1. rhombohedral BiBaO<sub>3</sub> in R-3, shear strain of +1.2% between the [0001] and [11-20] directions: PBEsol (remark: doubtful: the cells may differ in a second way, such as a distortion that only some of them made, so their differences needn't come from the stated change) energy relative to the unstrained structure -0.881 meV/atom